Calculated properties

Formula & Space group & Case & Theory & Remark & Result \\
\hline
TaNbV2C2 & P3m1, No. 156 & - & DFT-PBEsol & - & density of states within about 0.2 eV of the Fermi energy 0.481 states/eV per atom; Hill-averaged shear modulus GH 90.73 GPa; E_VRH 241.7 GPa; C11 452.2 GPa; C12 147.5 GPa; C13 127.4 GPa \\
NiCuZnAl & P4mm, No. 99 & - & hybrid DFT (HSE06) & - & density of states within about 0.2 eV of the Fermi energy 0.255 states/eV per atom; ⟨vF⟩ 10.66 10⁵ m/s \\
HfMo2C3 & P-3m1 & - & DFT-PBEsol & - & density of states within about 0.2 eV of the Fermi energy 0.514 states/eV per atom; Hill-averaged shear modulus GH 149.0 GPa; E_VRH 387.2 GPa; C11 551.9 GPa; C12 168.3 GPa; C13 242.4 GPa \\
Ge2SSe2Te & P3m1, No. 156 & - & optB86b-vdW & - & density of states within about 0.2 eV of the Fermi energy 0.547 states/eV per atom \\
YNiAg & Cmcm & - & hybrid DFT (HSE06) & - & density of states within about 0.2 eV of the Fermi energy 0.460 states/eV per atom \\
PtRu3 & Pm-3m, No. 221 & on the lattice of PtCu3 & AM05+SOC & - & density of states within about 0.2 eV of the Fermi energy 0.835 states/eV per atom; ⟨vF⟩ 6.936 10⁵ m/s \\
VAl & P21/m, No. 11 & - & MS-B86bl & - & density of states within about 0.2 eV of the Fermi energy 0.654 states/eV per atom; ⟨vF⟩ 2.714 10⁵ m/s \\
RhCo2Sn & P4/mmm, No. 123 & - & optB88-vdW & - & density of states within about 0.2 eV of the Fermi energy 1.673 states/eV per atom; ⟨vF⟩ 1.493 10⁵ m/s; DOS spin polarization near EF -71.74 %; largest single-site spin moment (m_max) 1.356 μ_B \\
NiSiGe & F-43m, No. 216 & - & LAK & - & density of states within about 0.2 eV of the Fermi energy 0.305 states/eV per atom; ⟨vF⟩ 7.708 10⁵ m/s \\
Pd2HgCu3 & P4/mmm, No. 123 & - & r2SCAN+SOC & - & density of states within about 0.2 eV of the Fermi energy 0.277 states/eV per atom \\
Gd2B & R-3m, No. 166 & - & PBEsol+U & - & density of states within about 0.2 eV of the Fermi energy 0.979 states/eV per atom; ⟨vF⟩ 2.652 10⁵ m/s; DOS spin polarization near EF -11.25 %; largest single-site spin moment (m_max) 7.102 μ_B \\
Zr3In2Zn & P4/mmm & - & hybrid DFT (HSE06) & - & density of states within about 0.2 eV of the Fermi energy 0.531 states/eV per atom \\
MgSn2 & R32, No. 155 & - & DFT (LDA) & doubtful & density of states within about 0.2 eV of the Fermi energy 0.461 states/eV per atom \\
Ta4AuSiC2 & P-6m2 & - & mBEEF & - & density of states within about 0.2 eV of the Fermi energy 0.417 states/eV per atom \\
MoCu2 & Fd-3m, No. 227 & - & DFT (r2SCAN) & - & density of states within about 0.2 eV of the Fermi energy 0.832 states/eV per atom; isotropically averaged Drude plasma energy 4.259 eV \\
In4NAs3 & Pmm2, No. 25 & - & DFT-PBEsol & - & density of states within about 0.2 eV of the Fermi energy 0.050 states/eV per atom \\
CuGaAl2 & Cmcm, No. 63 & - & r2SCAN+rVV10 & - & density of states within about 0.2 eV of the Fermi energy 0.336 states/eV per atom \\
TiTa2W3 & Cmm2 & - & DFT-PBEsol & - & density of states within about 0.2 eV of the Fermi energy 0.975 states/eV per atom; Hill-averaged shear modulus GH 79.94 GPa; E_VRH 215.2 GPa; isotropically averaged Drude plasma energy 5.877 eV; directionally averaged resistivity–mean free path product 7.611 10⁻¹⁶ Ω m²; polycrystalline Poisson's ratio ν (Hill average) 0.346 \\
NbPt & Amm2, No. 38 & - & DFT (r2SCAN) & - & density of states within about 0.2 eV of the Fermi energy 0.863 states/eV per atom \\
Zr2MgIn & Cmmm, No. 65 & - & DFT (LDA) & - & density of states within about 0.2 eV of the Fermi energy 0.766 states/eV per atom; ⟨vF⟩ 3.485 10⁵ m/s \\
AgSn2 & Fm-3m, No. 225 & +1.6% biaxial strain in the (111) plane & HSEsol & - & density of states within about 0.2 eV of the Fermi energy 0.445 states/eV per atom; ⟨vF⟩ 11.19 10⁵ m/s; average in-plane stress (σxx + σyy)/2 (tensile > 0) -0.030 GPa \\
Ir2NiSi6 & P-3m1, No. 164 & - & mBEEF & - & density of states within about 0.2 eV of the Fermi energy 0.225 states/eV per atom \\
Sc4SnB2Se & P-6m2, No. 187 & - & r2SCAN+SOC & - & density of states within about 0.2 eV of the Fermi energy 0.624 states/eV per atom \\
CoAuAg2 & R3m, No. 160 & on the lattice of PtAuAg2 & DFT-PBEsol & - & density of states within about 0.2 eV of the Fermi energy 0.819 states/eV per atom; ⟨vF⟩ 3.848 10⁵ m/s; DOS spin polarization near EF -65.38 %; largest single-site spin moment (m_max) 1.852 μ_B \\
PdF3 (palladium trifluoride) & R-3c, No. 167 & +3.6% shear strain between [1-100] and [11-20] & DFT (r2SCAN) & - & density of states within about 0.2 eV of the Fermi energy 0.556 states/eV per atom; total energy per atom referenced to zero strain 0.841 meV per atom; shear stress component 0.574 GPa \\
Mg3PtAl3Si2 & P-62m & - & rSCAN & - & density of states within about 0.2 eV of the Fermi energy 0.222 states/eV per atom \\
Ti2CuAl3 & R-3m & +1.5% biaxial strain in the (11-20) plane & hybrid DFT (HSE06) & - & density of states within about 0.2 eV of the Fermi energy 0.239 states/eV per atom; DOS spin polarization near EF -61.36 %; largest single-site spin moment (m_max) 0.874 μ_B; total energy per atom referenced to zero strain 5.845 meV per atom; average in-plane stress (σxx + σyy)/2 (tensile > 0) 3.989 GPa \\
AuCu2SbS4 & I-42m, No. 121 & +2% uniaxial strain along [001], other dimensions held & DFT-PBEsol & - & density of states within about 0.2 eV of the Fermi energy 0.297 states/eV per atom; total energy per atom referenced to zero strain 2.474 meV per atom; uniaxial stress σ (positive in tension) 1.844 GPa \\
Nb4AsP3 & Pmm2, No. 25 & -3% biaxial strain in the (001) plane & DFT-PBEsol & - & density of states within about 0.2 eV of the Fermi energy 0.208 states/eV per atom; total energy per atom referenced to zero strain 34.56 meV per atom; average in-plane stress (σxx + σyy)/2 (tensile > 0) -11.47 GPa \\
YPtAuAg & I-4m2, No. 119 & +1% uniaxial strain along [001] & DFT (r2SCAN) & - & density of states within about 0.2 eV of the Fermi energy 0.436 states/eV per atom; ⟨vF⟩ 5.281 10⁵ m/s; total energy per atom referenced to zero strain 0.215 meV per atom; uniaxial stress σ (positive in tension) 0.663 GPa \\
Sc3C2 & R-3m, No. 166 & - & OFR2 & - & density of states within about 0.2 eV of the Fermi energy 0.316 states/eV per atom; ΔE relative to P-3m1 9.03 meV per atom \\
antiperovskite Cr3PtN & - & - & optB88-vdW+SOC & not the ground state; doubtful & density of states within about 0.2 eV of the Fermi energy 1.492 states/eV per atom \\